First-principles data

Within ωB97X-D3(BJ), gaseous RuOBr4⁻ (doublet, anion of: tetrabromooxoruthenium) is found to have a lowest integrated spin density on a single Br atom (Hirshfeld partitioning) of -0.02 and a highest Br Hirshfeld spin population of 0.04.
gaseous GeMeBr3⁺ (doublet, cation of: tribromo(methyl)germane) was studied in ωB97X-D3(BJ), where its lowest integrated spin density on a single Br atom (Hirshfeld partitioning) equals 0.00 and its highest Br Hirshfeld spin population equals 0.50.
gaseous SbOBr3⁺ (doublet, cation of: tribromooxoantimony) was studied in ωB97X-D3(BJ), where its lowest integrated spin density on a single Br atom (Hirshfeld partitioning) equals 0.00 and its highest Br Hirshfeld spin population equals 0.03.